First-principles data

Calculations on SrCa3O4 (space group Pm-3m) with the study of doping limits (r²SCAN, against HSE06's band edges) yield an n-type doping limit below the conduction band minimum of 0.129 eV and a p-type Fermi level limit above E$_{v}$ of 0.04 eV.
With the study of doping limits (r²SCAN+rVV10, against HSE06's band edges), we obtain for Ga$_{2}$CuAsTe$_{2}$ (space group No. 119) an n-type doping limit below the conduction band minimum of 0.39 eV, a p-type Fermi level limit above E$_{v}$ of -0.37 eV and a larger of the doping-limit offsets E$_{C}$ − E$_{lim}$(n) and E$_{lim}$(p) − E$_{V}$ of 0.39 eV.
With the study of doping limits (r²SCAN+rVV10, against HSE06's band edges), we obtain for Pb$_{2}$TeSe (space group No. 166) an n-type doping limit below the conduction band minimum of -0.088 eV and a p-type Fermi level limit above E$_{v}$ of -0.27 eV.
With the study of doping limits (r²SCAN, against HSE06's band edges), we obtain for SrLaInO4 (space group Pca21) an n-type doping limit below the conduction band minimum of 1.50 eV and a p-type Fermi level limit above E$_{v}$ of 1.56 eV.
Calculations on Ag2BeSiO4 (space group Pca21) with the study of doping limits (r²SCAN, against HSE06's band edges) yield an n-type doping limit below the conduction band minimum of 0.68 eV.
With the study of doping limits (r²SCAN+rVV10, against HSE06's band edges), we obtain for Sn$_{2}$Sb$_{2}$Te$_{4}$S (space group No. 164) an n-type doping limit below the conduction band minimum of 0.423 eV and a p-type Fermi level limit above E$_{v}$ of -0.33 eV.
Calculations on WTe$_{3}$O$_{12}$ (space group No. 2) with the study of doping limits (r²SCAN+rVV10, against HSE06's band edges) yield an n-type doping limit below the conduction band minimum of -0.19 eV and a p-type Fermi level limit above E$_{v}$ of 1.58 eV.
Calculations on InAlS3 (space group P61) with the study of doping limits (r²SCAN, against HSE06's band edges) yield an n-type doping limit below the conduction band minimum of 0.19 eV, a p-type Fermi level limit above E$_{v}$ of 0.85 eV and a min(n-type doping limit below CBM, p-type doping limit above VBM) of 0.19 eV.
With the study of doping limits (r²SCAN, against HSE06's band edges), we obtain for barium dititanate (BaTi$_{2}$O$_{5}$) (space group No. 5) an n-type doping limit below the conduction band minimum of -0.32 eV and a p-type Fermi level limit above E$_{v}$ of 1.46 eV.
With the study of doping limits (r²SCAN, against HSE06's band edges), we obtain for Ba3SrO4 (space group Pm-3m) an n-type doping limit below the conduction band minimum of 0.33 eV and a p-type Fermi level limit above E$_{v}$ of 0.34 eV.
Calculations on BiInO4 (space group Cmmm) with the study of doping limits (r²SCAN, against HSE06's band edges) yield an n-type doping limit below the conduction band minimum of -1.86 eV and a p-type Fermi level limit above E$_{v}$ of 1.57 eV.
With the study of doping limits (r²SCAN, against HSE06's band edges), we obtain for Al$_{2}$CaP$_{2}$ (space group No. 194) an n-type doping limit below the conduction band minimum of -0.128 eV and a p-type Fermi level limit above E$_{v}$ of -0.73 eV.
With the study of doping limits (r²SCAN+rVV10, against HSE06's band edges), we obtain for tin(II) telluride (SnTe) (space group No. 62) an n-type doping limit below the conduction band minimum of -0.19 eV, a p-type Fermi level limit above E$_{v}$ of -0.46 eV and a min(n-type doping limit below CBM, p-type doping limit above VBM) of -0.46 eV.
With the study of doping limits (r²SCAN, against HSE06's band edges), we obtain for cubic cadmium sulphide (space group No. 216) an n-type doping limit below the conduction band minimum of -0.97 eV, a p-type Fermi level limit above E$_{v}$ of -0.07 eV and a larger of the doping-limit offsets E$_{C}$ − E$_{lim}$(n) and E$_{lim}$(p) − E$_{V}$ of -0.07 eV.
Calculations on CaLa2S4 (space group I-42d) with the study of doping limits (r²SCAN, against HSE06's band edges) yield an n-type doping limit below the conduction band minimum of 0.038 eV and a p-type Fermi level limit above E$_{v}$ of 1.50 eV.
With the study of doping limits (r²SCAN+rVV10, against HSE06's band edges), we obtain for AlInCu$_{2}$S$_{4}$ (space group No. 82) an n-type doping limit below the conduction band minimum of 0.51 eV, a p-type Fermi level limit above E$_{v}$ of -0.11 eV and a min(n-type doping limit below CBM, p-type doping limit above VBM) of -0.11 eV.
Calculations on SnIrSe (space group P21/c) with the study of doping limits (r²SCAN, against HSE06's band edges) yield an n-type doping limit below the conduction band minimum of -0.55 eV and a p-type Fermi level limit above E$_{v}$ of -0.33 eV.
Calculations on Sr2Ca2As2O (space group I4/mmm) with the study of doping limits (r²SCAN+rVV10, against HSE06's band edges) yield an n-type doping limit below the conduction band minimum of -0.79 eV, a p-type Fermi level limit above E$_{v}$ of -0.55 eV and a min(n-type doping limit below CBM, p-type doping limit above VBM) of -0.79 eV.
Calculations on calcium-ferrite-type CaGa2O4 (space group Pnma) with the study of doping limits (r²SCAN, against HSE06's band edges) yield an n-type doping limit below the conduction band minimum of 1.16 eV and a p-type Fermi level limit above E$_{v}$ of 1.24 eV.
Calculations on BaCa2Ga6O12 (space group P-6) with the study of doping limits (r²SCAN, against HSE06's band edges) yield an n-type doping limit below the conduction band minimum of 4.45 eV and a p-type Fermi level limit above E$_{v}$ of 3.45 eV.
Calculations on Ga$_{3}$O$_{3}$N (space group No. 166) with the study of doping limits (r²SCAN, against HSE06's band edges) yield an n-type doping limit below the conduction band minimum of -0.11 eV and a p-type Fermi level limit above E$_{v}$ of 2.75 eV.
Calculations on SnIn$_{2}$CdAs$_{4}$ (space group No. 121) with the study of doping limits (r²SCAN+rVV10, against HSE06's band edges) yield an n-type doping limit below the conduction band minimum of -0.555 eV and a p-type Fermi level limit above E$_{v}$ of 0.18 eV.
With the study of doping limits (r²SCAN, against HSE06's band edges), we obtain for double perovskite barium magnesium tungstate an n-type doping limit below the conduction band minimum of -0.10 eV and a p-type Fermi level limit above E$_{v}$ of 0.94 eV.
With the study of doping limits (r²SCAN, against HSE06's band edges), we obtain for orthorhombic ZnGeN2 (space group Pna21) an n-type doping limit below the conduction band minimum of -0.01 eV, a p-type Fermi level limit above E$_{v}$ of 1.24 eV and a larger of the doping-limit offsets E$_{C}$ − E$_{lim}$(n) and E$_{lim}$(p) − E$_{V}$ of 1.24 eV.
Calculations on GaInCuAgTe$_{4}$ (space group No. 82) with the study of doping limits (r²SCAN+rVV10, against HSE06's band edges) yield an n-type doping limit below the conduction band minimum of 0.52 eV, a p-type Fermi level limit above E$_{v}$ of -0.23 eV and a min(n-type doping limit below CBM, p-type doping limit above VBM) of -0.23 eV.
With the study of doping limits (r²SCAN, against HSE06's band edges), we obtain for orthorhombic perovskite strontium stannate (space group No. 62) an n-type doping limit below the conduction band minimum of -0.94 eV and a p-type Fermi level limit above E$_{v}$ of 0.93 eV.
With the study of doping limits (r²SCAN+rVV10, against HSE06's band edges), we obtain for SnAl$_{2}$Te (space group No. 122) an n-type doping limit below the conduction band minimum of 0.41 eV and a p-type Fermi level limit above E$_{v}$ of 0.27 eV.
With the study of doping limits (r²SCAN, against HSE06's band edges), we obtain for Cd$_{3}$SeS$_{2}$ (space group No. 43) an n-type doping limit below the conduction band minimum of -0.946 eV and a p-type Fermi level limit above E$_{v}$ of -0.04 eV.
Calculations on potassium carbodiimide (K$_{2}$CN$_{2}$) (space group No. 12) with the study of doping limits (r²SCAN, against HSE06's band edges) yield an n-type doping limit below the conduction band minimum of 0.886 eV and a p-type Fermi level limit above E$_{v}$ of 1.29 eV.
Calculations on hafnium germanate (HfGeO$_{4}$) (space group No. 88) with the study of doping limits (r²SCAN, against HSE06's band edges) yield an n-type doping limit below the conduction band minimum of 1.31 eV, a p-type Fermi level limit above E$_{v}$ of 1.14 eV and a min(n-type doping limit below CBM, p-type doping limit above VBM) of 1.14 eV.
With the study of doping limits (r²SCAN+rVV10, against HSE06's band edges), we obtain for ZnAg$_{2}$GeTe$_{3}$S (space group No. 8) an n-type doping limit below the conduction band minimum of 0.27 eV and a p-type Fermi level limit above E$_{v}$ of -0.46 eV.
Calculations on BaSiP$_{2}$ (space group No. 15) with the study of doping limits (r²SCAN, against HSE06's band edges) yield an n-type doping limit below the conduction band minimum of -0.33 eV and a p-type Fermi level limit above E$_{v}$ of 0.10 eV.